Calculated properties

Within r2SCAN, Ti2FeRu3Rh2B2 in No. 10 is found to have a largest local moment of 3.32 μB, a saturation magnetization of 0.03 T, an absolute DOS spin polarization at E_F of 6 % and an energetic preference for ferromagnetism over the lowest-lying alternative ordering of -26 meV per magnetic atom. Experiment gives Ti2FeRu3Rh2B2 (P4/mbm) a saturation moment per atom of 0.17 μB (5 K, at 7 T). KGdPdO3 in C2/m was studied in HSE06, where its largest local moment equals 6.86 μB, its saturation magnetization equals 0.00 T and its energetic preference for ferromagnetism over the lowest-lying alternative ordering equals -1 meV per magnetic atom. Hf3Co8Ga in No. 166 was studied in r2SCAN (remark: the magnetic order is undecided), where its largest local moment equals 1.64 μB, its saturation magnetization equals 0.00 T, its absolute DOS spin polarization at E_F equals 0.00 % and its energetic preference for ferromagnetism over the lowest-lying alternative ordering equals -2 meV per magnetic atom. Within r2SCAN+rVV10, MnSbS3 in C2/m is found to have a largest local moment of 4.21 μB, a saturation magnetization of 0.00 T and an energetic preference for ferromagnetism over the lowest-lying alternative ordering of -34 meV per magnetic atom. Within HSEsol, Ca4Zr3V8TcO32 in No. 42 (remark: the magnetic order is undecided) is found to have a largest local moment of 1.73 μB and a saturation magnetization of 0.06 T. Within r2SCAN, B2 ScCo is found to have a largest local moment of 1.18 μB, a saturation magnetization of 0.00 T and an absolute DOS spin polarization at E_F of 0.00 %. UIrSn in No. 189 was studied in r2SCAN (remark: the magnetic order is undecided), where its largest local moment equals 2.26 μB, its saturation magnetization equals 0.00 T, its absolute DOS spin polarization at E_F equals 0.00 % and its energetic preference for ferromagnetism over the lowest-lying alternative ordering equals -3 meV per magnetic atom. Hg11Cd12FeO24 in No. 12 was studied in r2SCAN (remark: the magnetic order is undecided), where its largest local moment equals 2.91 μB, its saturation magnetization equals 0.06 T and its energetic preference for ferromagnetism over the lowest-lying alternative ordering equals 0.0 meV per magnetic atom. Ba3ScIr2O9 in P63/mmc was studied in r2SCAN (remark: the magnetic order is undecided), where its largest local moment equals 0.14 μB, its saturation magnetization equals 0.04 T, its absolute DOS spin polarization at E_F equals 19 % and its energetic preference for ferromagnetism over the lowest-lying alternative ordering equals 1 meV per magnetic atom. Within r2SCAN, Ca7Cu16MnS16 in No. 164 is found to have a largest local moment of 4.43 μB, a saturation magnetization of 0.00 T and an energetic preference for ferromagnetism over the lowest-lying alternative ordering of -3 meV per magnetic atom. SrLaZnRuO6 in Pc was studied in r2SCAN, where its largest local moment equals 1.55 μB, its saturation magnetization equals 0.00 T and its energetic preference for ferromagnetism over the lowest-lying alternative ordering equals -17 meV per magnetic atom. VIr2 in No. 123 was studied in r2SCAN, where its largest local moment equals 0.57 μB, its saturation magnetization equals 0.00 T, its absolute DOS spin polarization at E_F equals 0.00 % and its energetic preference for ferromagnetism over the lowest-lying alternative ordering equals -5 meV per magnetic atom. Hg7Cd8IrSe8S8 in No. 1 was studied in r2SCAN+rVV10, where its largest local moment equals 1.24 μB, its saturation magnetization equals 0.00 T, its absolute DOS spin polarization at E_F equals 0.00 % and its energetic preference for ferromagnetism over the lowest-lying alternative ordering equals -31 meV per magnetic atom. Within r2SCAN, ScFeCo2 in No. 225 is found to have a largest local moment of 3.09 μB, a saturation magnetization of 1.11 T, an absolute DOS spin polarization at E_F of 59 % and an energetic preference for ferromagnetism over the lowest-lying alternative ordering of 208 meV per magnetic atom. Within r2SCAN, Co2Al in No. 164 is found to have a largest local moment of 2.23 μB, a saturation magnetization of 0.97 T, an absolute DOS spin polarization at E_F of 22 % and an energetic preference for ferromagnetism over the lowest-lying alternative ordering of 59 meV per magnetic atom. Within B3LYP, In8GaSi7O28 in No. 8 (remark: the magnetic order is undecided) is found to have a largest local moment of 0.41 μB and a saturation magnetization of 0.02 T.